Calculated properties

rock salt lead selenide, Pb-site As (As_Pb) by DD-RSH-CAM → distance from the As atom to its nearest neighbour, Se (charge +1) 2.46 Å, displacement of the As atom from the lattice site (charge +1) 0.44 Å
ordered Mg0.5Zn0.5Se (space group P-4m2), Zn-site As (As_Zn), alloy with an ordered atomic arrangement by HSE → distance from the As atom to its nearest neighbour, Se (charge +2) 2.46 Å, displacement of the As atom from the lattice site (charge +2) 0.00 Å, distance from the As atom to its nearest neighbour, Se (charge +1) 2.55 Å, displacement of the As atom from the lattice site (charge +1) 0.02 Å, distance from the As atom to its nearest neighbour, Se (charge 0) 2.53 Å, displacement of the As atom from the lattice site (charge 0) 0.68 Å